DFT results

Zn$_4$Te$_3$S [No. 25] was studied in derived from a search for surface states (r²SCAN+rVV10) (remark: may differ on a face or cut of like energy), where its surface-to-bulk band gap ratio (semilocal DFT) equals 100 %.

the Ti$_5$Ge$_2$Si$_2$(100) surface [No. 64] was studied in r2SCAN, where its E$_{vac}$ − E$_F$ equals 5.0 eV.